Simulation summary

crystal & case & theory & smallest Wiberg index between calcium and a coordinated carboxyl oxygen & Ca–O(ligand carboxyl) Wiberg bond order (max.) & WBI of the Ca–N bond to the ligand's amino group & smallest Wiberg bond order among the Ca–OH2 bonds & maximum Ca–OH₂ Wiberg bond index \\
\hline
[Ca(C$_{10}$H$_{12}$N$_2$O$_8$)(H$_2$O)$_2$]2− in water & dodecahedral, singlet, ligand bound by 2 amine N and 4 carboxyl O; ligand, in any protonation state: ethylenediaminetetraacetate & ωB97M-V/SMD//B3LYP-D4 with no outer waters & 0.06 & 0.07 & 0.04 & 0.04 & 0.05 \\